Computed values

Crystal  Space group  Case  Method  Result
zirconium silicon selenide  #129  face: (0 0 1)  DFT (r2SCAN)  mean surface energy of the equilibrium shape 0.38 J/m²; share of the equilibrium shape on its main form of face 81 %; flatness of the equilibrium shape 8.76; elongation of the equilibrium shape 1; sphericity of the equilibrium shape 0.48; share of the equilibrium shape on {001} 81 %
Pt₃Li  #221  -  DFT-PBE  volume 14.6 Å³/atom
ScSrSb  #139  face: (0 0 1)  r2SCAN+rVV10, with faces that a learned potential relaxed and DFT didn't  formation energy of a 5 nm particle, from slabs that a learned potential relaxed and DFT didn't -0.812 eV per atom
hBN with substitutional C at the B(0,0), B(0,1), B(1,1), B(1,2), N(0,0), N(0,1), N(1,1) and N(1,2) sites under (+1.8, +0.2)% strain  -  -  r2SCAN Berry phase and orbital centroids  Stark dipole 4.32 D
CrMnK₃O₈  #160  -  r2SCAN+U  density 2.89 g/cm³; energy above competing phases 44 meV/atom
H|Ge2Si1|H at −0.5% strain with 6×10¹² electrons per cm²  -  -  DFT (r2SCAN)  Stark shift of the gap 38 meV; gate voltage 1.68 V; capacitance-equivalent thickness 1.84 nm
Sr2ScAlO5  Ima2  -  r2SCAN+rVV10  formation energy -3.46 eV/atom
Si: silicon with 1 B and 2 Sb added, and 2 Si removed, structure bed5fa  -  -  Ours   (PBEsol)  energy from the start -0.16 eV
Na2CoIrS4  P-3m1  (01-14) surface, no spin  r2SCAN+rVV10  surface energy 0.82 J/m2
Ru₃Co₃CaP₄  #187  -  DFT-PBEsol  formation energy -0.79 eV/atom
GaCl  C2/m  -  HSE06+D3  net magnetic moment 0.00 μB/atom
AcPd2Al  Pnma  (101) surface  PET-MAD, on a structure that it relaxed and DFT didn't  adsorption energy of H by a learned potential, which relaxed the structure -0.68 eV; adsorption energy of N by a learned potential, which relaxed the structure -1.07 eV; adsorption energy of H less that of N by a learned potential, which relaxed the structure 0.39 eV